Compound  Space group  System  Functional  Remark  Result
L10 TiGa  P4/mmm  (110) surface, 9.8 Å film  PET-MAD-S 1.6 (machine-learned potential)  -  surface energy 1.77 J/m²
tantalum vanadium carbide Ta3V2C5  Immm, #71  -  GGA-PBE  -  DOS near E_F (about ±0.2 eV) 0.439 states/eV per atom
w-BN  -  S_N, 1 in 36  PBE+D3(BJ)  doubtful: it includes the strain energy of another functional's geometry  energy of substitution 8.71 eV
ordered Ga0.5Al0.5N (010) surface  Cm, #8  7.9 Å film  HSE06@PBE  -  ionization energy 6.60 eV